Calculated properties

- reaction Nb(SiH3)Cl4(g) + e⁻ → NbCl4⁻(g) + SiH3⁺(g) + e⁻: B2GP-PLYP-D3(BJ)//ωB97X-D3(BJ) (remark: not checked against measurements) reaction threshold energy from thermochemistry at 0 K 7.07 eV
- amorphous InGaZnO4 of low density (5.53 g/cm³), O atom (neighbours Zn at 2.09 Å (which has 4 O), In at 2.28 Å (6 O), In at 2.30 Å (6 O), In at 2.40 Å (5 O), In at 2.46 Å (5 O); H at 2.10 Å; 2.1 Å from the defect) with the most spin in its sphere at interstitial H (charge 0; as H on metal; nearest metals Zn at 1.8 Å, In at 2.2 Å, In at 3.0 Å, Zn at 3.1 Å and Zn at 3.3 Å): LAK on r2SCAN geometries (remark: a learned potential made the glass; the structure isn't a minimum in HSE06; this form is never the stable one in HSE06) Ns↑ − Ns↓ in the atom's PAW sphere 0.011 electrons, p-projected spin density integrated over the atomic PAW sphere 0.268 electrons
- Mg2Ni3P (space group R-3m, No. 166), cell and coordinates from the r²SCAN meta-GGA: LAK vF (Fermi-surface average) 5.30 ×10⁵ m/s
- reaction Ru(chd)* → Ru* + chd* on Ru(0001) precovered with 1.9 C6H6 per nm², 1.59 nm² cell, chd: 1,3-cyclohexadiene: harmonic transition-state theory on optB88-vdW//rev-vdW-DF2 (remark: the same calculation in rev-vdW-DF2 missed its lab check on clean surfaces' barriers; the saddle is mainly another motion than the bond's breaking) decadic logarithm of the forward rate coefficient in s⁻¹ at 200 °C -13.1, decadic logarithm of the forward rate coefficient in s⁻¹ at 300 °C -8.8, decadic logarithm of the forward rate coefficient in s⁻¹ at 400 °C -5.7, common logarithm of the rate constant of the back reaction in s⁻¹ per site, at 300 °C and unit coverages -3.1
- Si(111) with one H on each top Si atom, etch step (*Si)GeH3 + HF(g) → *SiH + GeH3F(g) (HF breaking the last Ge-Si back bond), 1.15 nm² supercell: HSE06-D3(BJ)//r2SCAN+rVV10 (remark: not checked against measurements) reactant adsorption energy before reaction (negative means binding) -0.15 eV, energy of reaction between the separated reactants and the separated products 0.21 eV, E(adsorbed products) − E(separated reactants) 0.02 eV, product desorption energy 0.19 eV
- amorphous HfO2 surface with an OH density of 6.7 nm⁻², reaction [C6H13S]* + HfCl4 → Cl* + [C6H13S]HfCl3 at a full inhibitor layer of hexanethiol (bound by HexSH + OH* → C6H13S* + H2O; 4.2 per nm²), surface cell area 1.19 nm²: HSE06-D3(BJ)//r2SCAN+rVV10 (remark: not checked against measurements; in the adsorbed product the ligand only bridges to the surface; one patch of a glass that a learned potential made; other bonds change too) reaction energy with the products still adsorbed, referenced to the separated reactants -0.82 eV
- monoclinic Ga2O3, carbon interstitial migration, path: the lowest for long-range travel along one line, charge 0: r2SCAN (remark: not checked against measurements) lowest principal value of the migration dipole tensor, P_saddle − ⟨P_ground⟩ with the ground state averaged over its orientations (positive when it dilates the lattice) -11.8 eV, middle eigenvalue of ΔP = P_saddle − ⟨P_ground state⟩, with ⟨ ⟩ the average over orientations (positive for lattice expansion) 9.0 eV, ΔP_max, largest principal elastic dipole of the transition state after subtracting the orientation-averaged ground-state dipole (positive for dilatation of the crystal) 13.1 eV
- pristine TiN(100), reaction MoO2Cl2 → MoO2Cl* + Cl* at a full inhibitor layer of 1,2,4-triazole (bound by triazole → C2H2N3* + ½ H2; 5.6 per nm²), 1.78 nm² slab cell, gas phase at 10 Pa: transition-state theory on optB88-vdW//r2SCAN+rVV10 (remark: not checked against measurements; with estimated vibrations) Arrhenius activation energy of the reaction from the adsorbed state at 400 °C 1.97 eV, lg(k/s⁻¹) for the reaction starting from the adsorbed state, 400 °C -1.5, log10 of the reverse rate constant in s⁻¹ at 400 °C 2.2, log10 of the forward rate per site in s⁻¹ at 400 °C, ignoring the reverse reaction -9.6
- Ge-Ge bond cleavage in GeF3-GeH3 (a cluster model of germanium) by HF2⁻ in aqueous solution, 3 additional explicit water molecules, 1 M etchant, associative mechanism: ωB97M-V/C-PCM//B3LYP-D4 (remark: this method missed its lab check; no saddle was found, so a constrained structure stands in for it) first transition-state free energy referenced to the reactants at infinite separation (germanium–fluorine bond formation, 25 °C) 32.7 kJ mol⁻¹
- RhSi(011) slab (space group Pnma, No. 62), outer planes as cut: Rh2/Rh2/Si2/Si2 at depths of 0.0/0.3/1.0/2.1 Å, axes: 5.6 × 3.1 × 6.4 Å: optB88-vdW//rev-vdW-DF2 (remark: not checked against measurements) electron work function 5.0 eV
- clean Mo(110) surface, reaction C4H9S* → C4H8 + SH* at a full inhibitor layer of butanethiol (bound by BuSH → C4H9S* + ½ H2; 5.9 per nm²), surface cell area 1.54 nm²: transition-state theory on rev-vdW-DF2//r2SCAN+rVV10 (remark: r2SCAN+rVV10 missed its lab check on layers' densities and losses; a higher saddle may lie on the way; with estimated vibrations) Arrhenius Ea,fwd at 250 °C 1.56 eV, log10 k_fwd (k_fwd in s⁻¹) at 250 °C -1.8, log10 of the reverse rate constant in s⁻¹ at 250 °C 8.0
- missing oxygen atom in amorphous In-Ga-Zn oxide with In, Ga and Zn in the atomic ratio 2:1:3, structure 2, 162 atoms per cell: DD-PBE0 + transition-state theory with r2SCAN prefactors (remark: a learned potential made the glass; not checked against measurements; corrected for the glass's own relaxation) log₁₀ D_eff (cm² s⁻¹) at 300 °C, accounting for trapping in charge state 0, with the Fermi level at the conduction-band minimum -8.5